Computed values

With transition-state theory on optB88-vdW//r2SCAN+rVV10 (no better than guessing on published processes), we obtain for the initial uptake of trichloro(cyclopentadienyl)hafnium after the inhibitor aniline (100 Pa; a full layer wherever it stays) on clean W(110) vs. a-Si3N4, σ(NH2) = 4.3 nm⁻², σ(NH) = 4.3 nm⁻² (precursor supplied at 10 Pa) (remark: r2SCAN+rVV10 missed its lab check on sticking probabilities; first steps on ideal surfaces, not a film's selectivity; one patch of a glass that a learned potential made; the limits are for a further step that takes 1 s or no time; the slab has a lower form; this approach missed its lab check on selectivity; uptake on W(110) may be too high) a lower limit of log10 of the uptake rate on W(110) over that on Si3N4 (150 °C) of -2.3, a lower limit of log10 of the uptake rate on W(110) over that on Si3N4 (250 °C) of -1.8, a lower limit of log10 of the uptake rate on W(110) over that on Si3N4 (350 °C) of -1.2, a upper limit of log10 of the uptake rate on W(110) over that on Si3N4 (150 °C) of 0.4, a upper limit of log10 of the uptake rate on W(110) over that on Si3N4 (250 °C) of 1.5 and a upper limit of log10 of the uptake rate on W(110) over that on Si3N4 (350 °C) of 2.1.